Simulation summary

[r2SCAN+rVV10] CsGaS2-mC16(010) surface: γ_surf = 0.18 J m-2
[r2SCAN] Ti2WB4(112) surface (space group No. 44): γ_surf = 3.22 J m-2
[r2SCAN] HfNb3C4(10-10) surface (space group No. 164): γ_surf = 2.30 J m-2
[r2SCAN] ThAu2Sn (space group P63/mmc), (11-20) surface: γ_surf = 1.14 J m-2
[r2SCAN] PrCd3P3(21-30) surface (space group No. 194): γ_surf = 0.72 J m-2
[r2SCAN+rVV10] CrVO2(OH)2(010) surface (space group No. 31) (remark: may be polar): γ_surf = 1.19 J m-2
[r2SCAN] TlGe2PTe4(11-20) surface (space group No. 160): γ_surf = 0.27 J m-2
[r2SCAN] Hf2TiPt3Zn3 (space group Cmcm), (021) surface: γ_surf = 1.78 J m-2
[r2SCAN+D4] ZnSi2(10-13) surface (space group No. 194): γ_surf = 0.67 J m-2
[PBEsol] Pd2Ag11Zn7 (space group P4/mmm), (113) surface: γ_surf = 1.18 J m-2
[r2SCAN+rVV10] nitrogen(III) fluoride(010) surface (space group No. 2): γ_surf = 0.09 J m-2
[r2SCAN] tetragonal tungsten disilicide(101) surface: γ_surf = 2.27 J m-2
[r2SCAN] CaLaRu (space group P4/mmm), (114) surface: γ_surf = 0.50 J m-2
[r2SCAN] Sc3SeS2(01-12) surface (space group No. 164): γ_surf = 0.53 J m-2
[r2SCAN] Ca3YO4(210) surface (space group No. 221): γ_surf = 1.05 J m-2
[r2SCAN] Y3InN2 (space group P63/mmc), (10-11) surface: γ_surf = 1.25 J m-2
[r2SCAN+rVV10] Tl2PbS2(0001) surface (space group No. 166): γ_surf = 0.20 J m-2
[r2SCAN+rVV10] Bi3SiS6(010) surface (space group No. 36): γ_surf = 0.24 J m-2
[r2SCAN] Zn2GeSiSb4(121) surface (space group No. 82): γ_surf = 0.63 J m-2
[r2SCAN+D4] (BF3)(SOF2)(CF4)2(110) surface (space group No. 1): γ_surf = 0.06 J m-2
[r2SCAN] NaTh2Si6N11(101) surface (space group No. 100): γ_surf = 1.92 J m-2
[r2SCAN] ZrAg2(10-11) surface (space group No. 191): γ_surf = 1.41 J m-2
[PBEsol] Ti2Pt2AlSb(211) surface (space group No. 122) (remark: may be polar): γ_surf = 1.90 J m-2
[r2SCAN] Li3InP2 (space group Cmce), (221) surface: γ_surf = 0.52 J m-2
[r2SCAN] MnFeCo4GaSi(100) surface (space group No. 123): γ_surf = 2.32 J m-2
[r2SCAN+rVV10] niobium oxynitride(120) surface (space group No. 29): γ_surf = 2.01 J m-2
[r2SCAN] CaBe2Zn9(321) surface (space group No. 141): γ_surf = 1.26 J m-2
[r2SCAN+rVV10] Ag2MgTe2(01-15) surface (space group No. 166): γ_surf = 0.48 J m-2
[r2SCAN+rVV10] KTlGa2Te3(021) surface (space group No. 12): γ_surf = 0.37 J m-2
[r2SCAN+rVV10] Hg2GeSe4 (space group I-42m), (100) surface: γ_surf = 0.33 J m-2
[r2SCAN] V2CrMnSi(01-15) surface (space group No. 160) (remark: may be polar): γ_surf = 2.61 J m-2
[r2SCAN+rVV10] WMo3Se2S6(10-16) surface (space group No. 187) (remark: may be polar): γ_surf = 1.28 J m-2